Simulation summary

| compound | symmetry | case | functional | remark | surface energy γ [J/m2] |
|---|---|---|---|---|---|
| KGa5N5H | P3m1 | (01-11) surface | r2SCAN | may be polar | 1.48 |